DFT results

Task: estimate the DFT (LDA) result for rhombohedral Pd2AgCo3Sb6 (R-3) (remark: doubtful: it includes the strain energy of another functional's geometry).
Answer: energy of mixing from CoPdSb2 and CoAgSb2 in the P-3m1 structure 4.817 meV/atom